Simulation summary

| crystal | space group | system | method | remark | result |
|---|---|---|---|---|---|
| Ga5AlN3As3 | P31m | - | HISS | - | calculated band gap 0.00 eV |
| Nb₂TiSi₃Ge₃ | C2, no. 5 | - | PET-OMat-S (machine-learned potential) | - | mean atomic volume 15.5 Å3/atom |
| In₃Se₄ | R3̄m, no. 166 | sulfur-for-selenium substitution (3-fold site), 1 in 16 | r²SCAN+D3(BJ) | - | a-axis lattice constant 3.981 Å; unit-cell edge length c 38.29 Å; mean dopant–neighbour distance over the 3 closest atoms 2.544 Å; change in average atomic volume -0.713 % |
| LiH₃NI | P2₁, no. 4 | neutral missing hydrogen atom (site 1 of 3), 24-atom cell, from the pure elements | r²SCAN+D3(BJ)-ATM | - | E_form 2.55 eV |
| BaPtPd2Ga4 | R-3m | Al substituting for Ga (13-fold site), 1 in 16 | r2SCAN | - | energy of substitution -0.66 eV |
| AuZrGe₂ | P4/mmm, no. 123 | lithium-for-gold substitution, 1 in 8 | r2SCAN | - | electronic DOS in a window of about ±0.4 eV centered on the Fermi energy 0.396 states/eV per atom |
| PtCu2Al | F-43m | (110) surface, 8.4 Å film | WC | doubtful | electronic DOS in a window of about ±0.2 eV centered on the Fermi energy 0.294 states/eV per atom |
| SiSe₂ | P4̄m2, no. 115 | 2D sheet, 2 layers | r²SCAN+D3(BJ) | - | hole conductivity effective mass (directional harmonic mean) 0.517 m_e |
| Co₆FeGe | P6̄m2, no. 187 | neutral iron on the cobalt site (site 1 of 2), 24-atom cell | r2SCAN | doubtful: the cells may differ in a second way, such as a distortion that only some of them made, so their differences needn't come from the stated change | electronic DOS in a window of about ±0.4 eV centered on the Fermi energy 0.844 states/eV per atom; spin polarisation in the vicinity of the Fermi level -63.10 % |
| LiCaN | P42/mmc | neutral H interstitial, 24-atom cell | HSE06 | doubtful | total magnetization of the cell 0.250 μ_B; largest local magnetic moment (spin contribution) 0.004 μ_B |
| Zn₂AcPN₄ | I4̄2m, no. 121 | carbon-for-nitrogen substitution, 1 in 16 | HSE06 | doubtful: a hybrid seldom loses a moment, so this one has probably kept a false state from its start | calculated largest E_g near the Fermi energy 1.987 eV; calculated highest occupied to lowest unoccupied eigenvalue gap 0.000 eV; total magnetization of the cell 0.000 μ_B; largest local magnetic moment (spin contribution) 0.000 μ_B |
| IrMgP | Pnma, no. 62 | neutral interstitial hydrogen atom, 24-atom cell | HSE06 | - | electronic DOS in a window of about ±0.4 eV centered on the Fermi energy 0.254 states/eV per atom |
| (1 0 1) PtCoZr₄ surface | P4/mcc, no. 124 | 8.3 Å film | HSE03 | - | work function Φ 3.56 eV |
| BiAu₂Sr₂ | P4/mbm, no. 127 | - | PBEsol | - | mean atomic volume 27.6 Å3/atom |
| MoLi₂OF₅ | Cm, no. 8 | neutral molybdenum on the lithium site, 27-atom cell | LDA | - | total magnetization of the cell 5.992 μ_B; largest local magnetic moment (spin contribution) 2.086 μ_B |
| Rb4KH5 | R-3m | - | HISS | - | calculated E_g (direct) 4.399 eV |
| (0 0 1) PtV₁₁ surface | Immm, no. 71 | 12.4 Å film | HSE06 | - | calculated band gap 0.00 eV |
| Cu₄AgCa | I4̄m2, no. 119 | - | PBEsol | - | electronic DOS in a window of about ±0.4 eV centered on the Fermi energy 0.427 states/eV per atom; Voigt–Reuss–Hill shear modulus 36.00 GPa; Young's modulus E in the Hill approximation 96.93 GPa; stiffness matrix element C11 154.7 GPa; stiffness matrix element C12 79.69 GPa; stiffness matrix element C13 82.66 GPa |
| (0 1 0) ordered In₀.₆Ga₀.₄P₀.₄As₀.₆ surface | Cm, no. 8 | 4.1 Å film | r²SCAN+D3(BJ)-ATM | - | ionization energy 5.46 eV |
| half-Heusler PbPtHf | - | - | PET-MAD-S 1.6 (machine-learned potential) | without LO-TO splitting | ω_max(Γ) 151 1/cm |
| VMnP₂O₈F₂ | P1̄, no. 2 | neutral missing fluorine atom, 28-atom cell | r2SCAN | - | mean outward relaxation of the nearest neighbours around the defect 0.300 Å; maximum displacement of a host atom from its unrelaxed position 0.397 Å |
| Ga₇P₂AsSb₄ | R3m, no. 160 | neutral phosphorus interstitial, 42-atom cell, from the pure elements | r2SCAN | - | E_form 2.03 eV |
| (1 1 0) CuPd₈ surface | I4/mmm, no. 139 | 11.5 Å film | PBEsol | - | electronic DOS in a window of about ±0.2 eV centered on the Fermi energy 1.651 states/eV per atom |
| NbZrHf₂S₈ | Pm, no. 6 | 2D sheet, 1 layer | r²SCAN+rVV10+SOC | - | work function Φ 5.52 eV |